Simulation summary

With rev-vdW-DF2, we obtain for AbA AbA WSSe bilayer, upper layer Se-W-S and lower layer S-W-Se (bottom to top) (layers pressed together at 1 GPa, registry given from bottom to top, anions as capital letters) (remark: not checked against measurements; sensitive to the choice of valence shells) a ΔH relative to AbA BcB of 96.89 meV per unit cell and an interlayer separation measured between the facing planes of atoms of 3.664 Å.